DFT results

Formula; Space group; Method; Calculated band gap [eV]
PuMn2Ac3N6; No. 12; HSE06; 0.60
Tl2I3O9; No. 2; HSE06; 2.96